Computed values

PBEsol on HSE06 geometries gives an aluminum–oxygen divacancy (V(Al)–V(O)) in theta-alumina (charge +2, spin 3/2, on the Al site with 4 O at a mean 1.77 Å and the O site with 3 Al at a mean 1.83 Å, about Cs symmetry, nucleus: Al with 6 O at 1.85 to 2.02 Å, 1.91 Å from the atom with the most spin, mean of 2 alike) (remark: the ground state is unsure; the isotropic part lacks core polarization) a ²⁷Al isotropic hyperfine coupling constant of -7.92 MHz and a ²⁷Al anisotropic hyperfine constant b (A∥ = a + 2b) of 0.40 MHz.